With r²SCAN+rVV10, we obtain for La₆SbTe₅ in C2/m a centre of gravity of the occupied Sb 5p states with respect to the Fermi energy of -2.59 eV, a 5s-projected electron count per Te site in the occupied bands of 1.6, a centre of gravity of the occupied Te 5s states with respect to the Fermi energy of -12.23 eV, a 5p-projected electron count per Te site in the occupied bands of 4.4 and a centre of gravity of the occupied Te 5p states with respect to the Fermi energy of -3.99 eV.
Calculations on C₁₆H₈Br₄I₃S₁₂ in P-1 with r²SCAN+rVV10 yield a centre of gravity of the occupied I 5p states with respect to the Fermi energy of -2.30 eV, a 4p-projected electron count per Br site in the occupied bands of 4.9 and a centre of gravity of the occupied Br 4p states with respect to the Fermi energy of -4.37 eV.
Calculations on GaS₂Y₃ in Immm with DFT-r2SCAN yield a centre of gravity of the occupied S 3p states with respect to the Fermi energy of -4.86 eV.
With r²SCAN+rVV10, we obtain for AuPuRbTe₃ in Cmcm a centre of gravity of the occupied Pu 5f states with respect to the Fermi energy of -1.50 eV, a 5s-projected electron count per Te site in the occupied bands of 1.7, a centre of gravity of the occupied Te 5s states with respect to the Fermi energy of -10.85 eV, a 5p-projected electron count per Te site in the occupied bands of 4.4 and a centre of gravity of the occupied Te 5p states with respect to the Fermi energy of -2.26 eV.
With DFT-r2SCAN, we obtain for As₂NbSi₂Ti in P4mm a centre of gravity of the occupied As 4s states with respect to the Fermi energy of -11.03 eV, a 4p-projected electron count per As site in the occupied bands of 3.5 and a centre of gravity of the occupied As 4p states with respect to the Fermi energy of -3.28 eV.
With r²SCAN+rVV10, we obtain for CsCuLuTe₃ in P2₁/m a centre of gravity of the occupied Cu 3d states with respect to the Fermi energy of -2.40 eV, a 5s-projected electron count per Te site in the occupied bands of 1.8, a centre of gravity of the occupied Te 5s states with respect to the Fermi energy of -10.60 eV, a 5p-projected electron count per Te site in the occupied bands of 4.7 and a centre of gravity of the occupied Te 5p states with respect to the Fermi energy of -1.99 eV.
With r²SCAN+U+rVV10, we obtain for Cs2TlCu2Cl6 in C2/m a centre of gravity of the occupied Cu 3d states with respect to the Fermi energy of -2.28 eV, a 3p-projected electron count per Cl site in the occupied bands of 5.6 and a centre of gravity of the occupied Cl 3p states with respect to the Fermi energy of -3.16 eV.
Calculations on CuNaSTe₂Zr in C2/m with DFT-r2SCAN yield a centre of gravity of the occupied Te 5p states with respect to the Fermi energy of -3.17 eV, a 3p-projected electron count per S site in the occupied bands of 4.9 and a centre of gravity of the occupied S 3p states with respect to the Fermi energy of -4.31 eV.
Calculations on SeSnTe in Pnma with r²SCAN+rVV10 yield a centre of gravity of the occupied Te 5p states with respect to the Fermi energy of -3.07 eV, a 4p-projected electron count per Se site in the occupied bands of 4.5 and a centre of gravity of the occupied Se 4p states with respect to the Fermi energy of -3.28 eV.
With r²SCAN+rVV10, we obtain for AuSSe₂Sn₄ in P2/m a centre of gravity of the occupied Se 4p states with respect to the Fermi energy of -3.72 eV, a 3p-projected electron count per S site in the occupied bands of 4.6 and a centre of gravity of the occupied S 3p states with respect to the Fermi energy of -4.11 eV.
Calculations on In₂Nb₃S₂Se₄ in P-6m2 with r²SCAN+rVV10 yield a centre of gravity of the occupied Se 4p states with respect to the Fermi energy of -3.12 eV, a 3p-projected electron count per S site in the occupied bands of 4.5 and a centre of gravity of the occupied S 3p states with respect to the Fermi energy of -4.04 eV.
With r²SCAN+rVV10, we obtain for La₆S₂SbSe₃ in C2/m a centre of gravity of the occupied Sb 5p states with respect to the Fermi energy of -2.49 eV, a 4p-projected electron count per Se site in the occupied bands of 4.5, a centre of gravity of the occupied Se 4p states with respect to the Fermi energy of -4.32 eV, a 3p-projected electron count per S site in the occupied bands of 4.5 and a centre of gravity of the occupied S 3p states with respect to the Fermi energy of -4.68 eV.
Calculations on S₅SbY₅ in C2/m with r²SCAN+rVV10 yield a centre of gravity of the occupied S 3p states with respect to the Fermi energy of -4.54 eV.
Calculations on AsLa₄SiTe₂ in P2/m with r²SCAN+rVV10 yield a centre of gravity of the occupied Te 5p states with respect to the Fermi energy of -3.48 eV.
Calculations on InSb₂Se in R3m with r²SCAN+rVV10 yield a centre of gravity of the occupied Sb 5p states with respect to the Fermi energy of -3.05 eV, a 4p-projected electron count per Se site in the occupied bands of 4.5 and a centre of gravity of the occupied Se 4p states with respect to the Fermi energy of -3.11 eV.
With r²SCAN+rVV10, we obtain for Y4GeAsTe2 in P2/m a centre of gravity of the occupied Te 5p states with respect to the Fermi energy of -4.01 eV.
Calculations on BiGa₄Sb₂Te in I-42m with r²SCAN+rVV10 yield a centre of gravity of the occupied Te 5s states with respect to the Fermi energy of -12.96 eV, a 5p-projected electron count per Te site in the occupied bands of 4.1 and a centre of gravity of the occupied Te 5p states with respect to the Fermi energy of -4.56 eV.
With DFT-r2SCAN, we obtain for CCo₂GeSnY₂ in Cm a centre of gravity of the occupied Sn 5p states with respect to the Fermi energy of -3.02 eV, a 4s-projected electron count per Ge site in the occupied bands of 1.4, a centre of gravity of the occupied Ge 4s states with respect to the Fermi energy of -9.13 eV, a 4p-projected electron count per Ge site in the occupied bands of 3.1, a centre of gravity of the occupied Ge 4p states with respect to the Fermi energy of -3.17 eV and a 2p-projected electron count per C site in the occupied bands of 3.3.
With r²SCAN+rVV10, we obtain for Y8Ge3AsTe4 in R-3m a centre of gravity of the occupied Te 5p states with respect to the Fermi energy of -3.81 eV.
Calculations on AgSnSrTe₃ in P2₁/m with r²SCAN+rVV10 yield a centre of gravity of the occupied Te 5s states with respect to the Fermi energy of -10.97 eV, a 5p-projected electron count per Te site in the occupied bands of 4.7 and a centre of gravity of the occupied Te 5p states with respect to the Fermi energy of -2.29 eV.
Calculations on CsCuPaTe4 in P21/m with r²SCAN+rVV10 yield a centre of gravity of the occupied Pa 5f states with respect to the Fermi energy of -1.53 eV, a 5s-projected electron count per Te site in the occupied bands of 1.7, a centre of gravity of the occupied Te 5s states with respect to the Fermi energy of -11.27 eV, a 5p-projected electron count per Te site in the occupied bands of 4.4 and a centre of gravity of the occupied Te 5p states with respect to the Fermi energy of -2.79 eV.
Calculations on Ni3GaTe2 in P63/mmc with r²SCAN+rVV10 yield a centre of gravity of the occupied Te 5s states with respect to the Fermi energy of -11.77 eV, a 5p-projected electron count per Te site in the occupied bands of 4.2 and a centre of gravity of the occupied Te 5p states with respect to the Fermi energy of -3.64 eV.
With DFT-r2SCAN, we obtain for CuLuRbS₃ in Cmcm a centre of gravity of the occupied Cu 3d states with respect to the Fermi energy of -2.49 eV, a 3p-projected electron count per S site in the occupied bands of 4.8 and a centre of gravity of the occupied S 3p states with respect to the Fermi energy of -2.32 eV.
With r²SCAN+rVV10, we obtain for CP₃Te₄Y₈ in R-3m a centre of gravity of the occupied Te 5s states with respect to the Fermi energy of -12.15 eV, a 5p-projected electron count per Te site in the occupied bands of 4.6 and a centre of gravity of the occupied Te 5p states with respect to the Fermi energy of -3.74 eV.